Mo(110), with half a layer of O in threefold hollows (2×1), one impact of a neutral 25 eV Ar atom, incident along the normal, on a line that passes 0.72 Å from O 1.1 Å above the top and 0.97 Å from Mo 0.1 Å below the top, slab at 0 K, depths below the host's highest atom, negative above it by r²SCAN molecular dynamics (remark: one trajectory, not a mean) → distance of the incident particle from the nearest target atom 1.2 fs into the simulation 3.30 angstrom, distance of the incident particle from the nearest target atom 7.1 fs into the simulation 2.67 angstrom, distance of the incident particle from the nearest target atom 13.1 fs into the simulation 2.07 angstrom, distance of the incident particle from the nearest target atom 19.5 fs into the simulation 1.66 angstrom, distance of the incident particle from the nearest target atom 29.1 fs into the simulation 1.93 angstrom, distance of the incident particle from the nearest target atom 36.9 fs into the simulation 1.80 angstrom
gas-phase reaction ZrF3 → ZrF2 + F by PBE0-D3(BJ) (remark: not checked against measurements; a ground state's spin is unsure) → BDE_298 657.8 kJ mol⁻¹, ΔS of reaction at T = 298 K and p = 1 bar 136 J/(mol K)
amorphous In-Ga-Zn oxide (In:Ga:Zn = 1:2:1), O atom (bonded to 1 In and 2 Ga; 3.94 Å from the defect) at an O vacancy (charge +2; the missing O was bonded to 1 Ga and 3 Zn; nearest metals Zn at 2.2 Å, Zn at 2.4 Å, Ga at 2.7 Å, Zn at 2.9 Å and In at 3.5 Å) by DFT (r2SCAN) (remark: such values missed their lab check; a learned potential made the glass) → ¹⁷O quadrupole coupling constant (C_Q) 4.32 MHz, quadrupolar asymmetry 0.36
a-Al2O3 (7.2 OH/nm²), reaction O-H* + Mo(NtBu)2(NMe2)2 → O-Mo(NtBu)(NHtBu)(NMe2)2* (Mo(NtBu)2(NMe2)2 = bis(tert-butylimido)bis(dimethylamido)molybdenum), 2.22 nm² supercell, gas pressure 10 Pa by transition-state theory on HSE06-D3(BJ)//r²SCAN+rVV10 (remark: r2SCAN+rVV10 missed its lab check on sticking probabilities; a lower path may exist; a proton moves first, over the path's highest saddle; includes a surface proton's move; one patch of a glass that a learned potential made; the product can fall back, so it assumes a further step that takes 1 s; the product is barely a minimum; the slab has a lower form) → log10 of the net rate per site in s⁻¹ at 150 °C, ignoring competing reactions -1.1, log10 of the net rate per site in s⁻¹ at 250 °C, ignoring competing reactions -4.7, log10 of the net rate per site in s⁻¹ at 350 °C, ignoring competing reactions -7.2, log10 of the net rate per site in s⁻¹ at 450 °C, ignoring competing reactions -9.1
neutral loss of NH2 on electron ionization of gaseous GeCl3(NH2) (products: GeCl3⁺ + NH2 + 2 e⁻) by B2GP-PLYP-D3(BJ)//ωB97X-D3(BJ) (remark: not checked against measurements) → Eth (thermochemical, 0 K) 12.01 eV
amorphous indium gallium zinc oxide with an atomic ratio of In:Ga:Zn = 2:1:1, O atom (bonded to 1 In and 2 Ga at 1.86 to 2.05 Å), pristine structure from quench run 7 by r²SCAN with semicore states (remark: such values missed their lab check; a learned potential made the glass) → ¹⁷O quadrupole coupling constant (C_Q) 6.51 MHz
amorphous In-Zn oxide (In:Zn = 1:2), Zn atom (with a share of the trapped electrons; neighbours O at 1.86, 1.87 and 1.95 Å; nearest metal Zn at 3.09 Å; 2.55 Å from the defect) at an O vacancy (charge 0; the missing O was bonded to 1 In and 3 Zn; nearest metals In at 1.3 Å, Zn at 1.7 Å, Zn at 2.4 Å, Zn at 2.6 Å and Zn at 3.5 Å) by LAK ΔSCF on r²SCAN geometries (remark: not checked against measurements; a learned potential made the glass) → Zn 2p core-level binding energy shift relative to the Zn average in the defect-free film 0.18 eV
gas-phase reaction AsCl2(SMe) → AsCl2 + SMe by ωB97M(2)//PBE0-D3(BJ) (remark: not checked against measurements) → BDE_298 244.5 kJ mol⁻¹
uncovered (110) surface of TiO2 in the rutile structure, reaction Ti* + 4 Hacac(g) → Ti vacancy holding 4 H + Ti(acac)4(g) at a top Ti atom (originally bonded to 5 O), lateral cell area of 1.15 nm² by rev-vdW-DF2//r²SCAN+rVV10 (remark: r2SCAN+rVV10 missed its lab check on which materials etch; sensitive to the slab's thickness) → energy of the overall reaction per atom removed -0.74 eV
gas-phase reaction SiCl3(CH2CH2CH3) + SiF(OH)(OSiH3)2 → SiCl2(CH2CH2CH3)(OSiF(OSiH3)2) + HCl, second reactant: a molecular model of a silanol beside a fluoride; surface modeled: silica by transition-state theory with Eckart tunneling on ωB97M-V//ωB97X-D3(BJ) (remark: not checked against measurements; part of the path wasn't followed, so the barrier may be higher) → log10(k∞/cm³ molecule⁻¹ s⁻¹) at 100 °C -26.4, log10(k∞/cm³ molecule⁻¹ s⁻¹) at 200 °C -24.5, log10(k∞/cm³ molecule⁻¹ s⁻¹) at 300 °C -23.3, log10(k∞/cm³ molecule⁻¹ s⁻¹) at 400 °C -22.4
orthorhombic (Pca2_1) HfO2(001) ferroelectric capacitor with Pt(111) electrodes at zero bias, monodomain ferroelectric 8 cation layers thick, fcc Pt strained to be commensurate with it, sharp interfaces, zero of polarization at cubic fluorite by PBEsol on r²SCAN+rVV10 geometries (remark: the same calculation in r2SCAN+rVV10 missed its lab check; the electrode is strained by up to 6.2%; an electrode reconstructed; includes any change in the interface's bonding) → n-type Schottky barrier for P away from the electrode relative to P toward it -0.24 eV
isolated Cu⁰–Hf⁰ atom pair, state: lowest found, energy reference: free atoms by scalar-relativistic PBE0 (remark: not checked against measurements; lacks spin-orbit coupling, which matters here) → interaction energy at a separation of 1 Å 141.5 eV, interaction energy at a separation of 1.1 Å 86.46 eV, interaction energy at a separation of 1.2 Å 53.11 eV, interaction energy at a separation of 1.3 Å 32.76 eV, interaction energy at a separation of 1.4 Å 20.31 eV, interaction energy at a separation of 1.5 Å 12.51 eV
scission of a ring bond in cyclo[CCHCHCHCH]*, yielding CHCHCHCCH*, on Ru(10-11) by r²SCAN+rVV10//rev-vdW-DF2 (remark: the same calculation in rev-vdW-DF2 missed its lab check) → forward barrier Ea,fwd, referenced to the adsorbed reactant 0.48 eV
amorphous SiO2 with 4.1 OH per nm², band of the bend of OH bonded to Si (the higher in wavenumber of 2 such; one mode per cell) at the reacting site before the step O-SiHCl2* + H2O → O-SiHCl(OH)* + HCl (earlier: SiHCl3 binds at O-H and loses Cl as HCl), 1.5 nm² cell by DFT-PBEsol (remark: not checked against measurements; one small patch, and a learned potential made the glass; rough, from few k-points) → absolute IR intensity A per cell (E ∥ surface, both directions summed) 160 km/mol
a free-standing (0001) film of 6 cation layers cut from wurtzite (P63mc) ZnO, 2×2 cell, with 2 × (NH2⁻ added on the positive face and H⁺ added on the negative face) per 36 Å² cell by r²SCAN+rVV10 (remark: not checked against measurements) → surface formation energy (mean of both faces, relative to the crystal and free NH3 at 0 K) 0.77 J/m^2, energy relative to bulk wurtzite (P63mc) and isolated NH3 at 0 K 143.8 meV per cation
reaction SiC* → C* + Si* on Al-terminated θ-CuAl2(001) by r²SCAN+rVV10//rev-vdW-DF2 (remark: not checked against measurements) → reaction energy for separately adsorbed reactants and products -0.43 eV
SiCl2⁺ formation via neutral loss of SiH3 from Si(SiH3)Cl2⁺ in the gas phase by ωB97M-V//ωB97X-D3(BJ) (remark: not checked against measurements) → dissociation energy at 0 K 3.88 eV
HfO2 (space group Pca21), F migration by the interstitial mechanism, path: the lowest for long-range travel along one line, charge -1 by hybrid DFT (HSE06) (remark: not checked against measurements) → barrier height for migration 0.82 eV, ΔVm (> 0 if the migration barrier rises under compression) 0.2 Å3, strain derivative of the migration barrier for biaxial strain in the (001) plane (tensile positive) 52 meV/%, strain derivative of the migration barrier for uniaxial stress along [100] (tensile strain positive) 23 meV/%
gas-phase ion-pair formation e⁻ + AlCl2(OSiMe3) → AlCl(OSiMe3)⁺ (rearranged) + Cl⁻ + e⁻ by B2GP-PLYP-D3(BJ)//ωB97X-D3(BJ) (remark: not checked against measurements) → Eth (thermochemical, 0 K) 8.27 eV
β-ZrF4(100), reaction ZrI3* + F* + SiI4(g) → ZrI4* + SiFI3(g) at a top Zr atom (originally bonded to 6 F), 1.54 nm² cell by ωB97M-V//r²SCAN+rVV10 (remark: not checked against measurements) → reaction energy of ligand uptake 0.65 eV
gaseous HfF4(PH3), name: tetrafluoro(phosphine)hafnium by ωB97M-V//ωB97X-D3(BJ) (remark: not checked against measurements) → ionisation energy (vertical) 11.70 eV, adiabatic ionisation energy (cation relaxes to weakly associated fragments) 9.79 eV, adiabatic electron affinity (AEA) 0.15 eV, vertical detachment energy (VDE) of the anion 1.25 eV
the aqueous cleavage of the Si-O bond of Si(OSiH3)2(NH2)-OSiH3 (a cluster model of silicon oxynitride) by H3PO4, 3 further explicit waters, etchant at 1 mol/L, associative path by ωB97M-V/SMD//B3LYP-D4 (remark: this method missed its lab check; the change with temperature is unreliable; probably overstates the barrier, as another protonated group would leave first) → activation free energy at 80 °C (largest rise from the reactants or any earlier minimum) 55.4 kJ mol⁻¹, log10 of the Eyring rate constant per bond (s⁻¹) at 80 °C and 1 M etchant 4.7, activation free energy at 160 °C (largest rise from the reactants or any earlier minimum) 70.8 kJ mol⁻¹, log10 of the Eyring rate constant per bond (s⁻¹) at 160 °C and 1 M etchant 4.4
zincblende GaN with 2.08% of the cations replaced by Zn and 2.08% of the anions by O, zero external stress, random alloy modelled by one Ga47ZnN47O SQS by DFT-PBEsol (remark: not checked against measurements) → ΔE relative to wurtzite 11.7 meV per formula unit
wurtzite GaN (space group P63mc), In on Ga's site next to a vacancy of N, charge +1 by DFT (r2SCAN) (remark: such values missed their lab check) → mean initial-state N 1s binding energy shift of 3 atoms at 2.6 Å from the defect centre, relative to the pristine crystal 0.20 eV, N 1s binding energy shift relative to defect-free bulk in the initial-state approximation (single atom 3.1 Å from the defect centre) 0.62 eV, mean initial-state N 1s binding energy shift of 3 atoms at 3.3 Å from the defect centre, relative to the pristine crystal 0.57 eV, mean initial-state N 1s binding energy shift of 2 atoms at 3.7 Å from the defect centre, relative to the pristine crystal 0.63 eV, mean initial-state N 1s binding energy shift of 2 atoms at 3.9 Å from the defect centre, relative to the pristine crystal 0.60 eV
pseudomorphic Os on monolayer h-BN by r²SCAN+rVV10 → film strain from lattice mismatch, own HCP (0001) reference (+ = tensile, − = compressive) -8.5 %
Al(CH3)3Cl* + WCl5* → Al(CH3)2Cl* + W(CH3)Cl5* on W(110) by r²SCAN+rVV10//rev-vdW-DF2 (remark: this method puts whole depositions too far uphill; a bond is so stretched that an adsorbate may be little more than its pieces) → reaction energy for separately adsorbed reactants and products 3.24 eV
a-Ga-Zn-O (cation ratio Ga:Zn = 1:5), O atom (neighbours Zn at 1.98 Å (which has 4 O), Zn at 1.99 Å (4 O), Zn at 2.13 Å (4 O), Zn at 2.15 Å (4 O); H at 2.27 Å; 2.27 Å from the defect) at interstitial H (charge 0; as H on metal; nearest metals Zn at 1.7 Å, Zn at 1.8 Å, Zn at 2.4 Å, Zn at 2.7 Å and Zn at 3.4 Å) by DFT (r2SCAN) (remark: a learned potential made the glass; the structure isn't a minimum in HSE06; this form is never the stable one in HSE06) → integrated s spin density within the atom's PAW sphere 0.005 electrons, α minus β p-electron population in the atom's PAW sphere 0.116 electrons
Zn in place of one Si atom in the top plane of the Si-terminated hexagonal MoSi2(10-11) surface by RPBE on rescaled rev-vdW-DF2 geometries (remark: the same calculation in rev-vdW-DF2 missed its lab check on pure metals) → ΔE_sub (Zn from Zn(s), Si to Si(s)) 0.70 eV, segregation energy E_seg with respect to the same type of site at a depth of 4.5 Å (negative if this site is favoured) -0.26 eV
CoSi2(111) without adsorbates, its outer trilayer consisting of one Co plane between two Si planes, Al atom (in C2H5Al; bonded to C, and to 3 Si and 3 Co of the surface) of reacted AlEt3 (split into C2H5Al (on Co and Si) and 2 × C2H5 (on Si)), at a coverage of 0.91/nm² by PBEsol ΔSCF on r²SCAN+rVV10 geometries (remark: its lab check passed, but had no case like this; its calibration, in a metal, may not carry over; other products may be lower) → Al 2p3/2 core-level binding energy (CLBE, Fermi-level reference, aligned to one measured peak) 72.58 eV
polar orthorhombic (Pca21) Hf0.5Zr0.5O2 with Si on 6.25% of the cation sites, (111) film at 0% biaxial strain, one quasi-random Hf15Zr15Si2O64 cell, single domain, axis 1 the long one and 3 along the polarization as counted from fluorite by r²SCAN+rVV10 (remark: not checked against measurements) → piezoelectric stress constant e33 -1.67 C m⁻², piezoelectric stress constant e31 -1.89 C m⁻², piezoelectric stress constant e32 -1.47 C m⁻², piezoelectric stress constant e15 -0.39 C m⁻², piezoelectric stress constant e24 0.77 C m⁻²
amorphous Ga-Zn oxide (Ga:Zn = 2:1), O atom (bonded to 2 Ga and 1 Zn; to 3 Ga and 1 Zn without the defect; 2.71 Å from the defect) at interstitial H (charge -1; as H on metal; nearest metals Ga at 1.6 Å, Ga at 2.1 Å, Ga at 2.9 Å, Zn at 3.1 Å and Zn at 3.2 Å) by DFT (r2SCAN) (remark: not checked against measurements; a learned potential made the glass; usually not the lowest form at this charge; includes a lasting rearrangement of the glass; without the cell's charged background, about 0.2 eV higher per unit of positive charge; with the core hole its sign may differ) → initial-state chemical shift of the O 1s binding energy from its mean in the defect-free film -0.07 eV, initial-state oxygen 1s core-electron binding energy minus that of the same atom without the defect -0.08 eV
substrate-free ZrO2 film 8 cation layers thick, cut parallel to the (-111) plane of the monoclinic P21/c crystal, H2O coverage of 4 per 44 Å² on each side by r²SCAN+rVV10 (remark: this method missed its lab check) → surface formation energy (mean of both faces, relative to the crystal and free H2O at 0 K) -0.40 J/m^2, average adsorption energy E_ads per H2O molecule, referenced to the clean slab (negative if favourable) -1.217 eV